First-principles data

r²SCAN+SOC run on Au5Ag4Sb (P3m1) finished: average DOS within approximately ±0.2 eV of the Fermi level = 0.258 states/eV per atom
rVV10 run on C2H8FN4O4P (Cc), -0.8% uniaxial strain along [001] (remark: doubtful) finished: m_e* = 3.36 m_0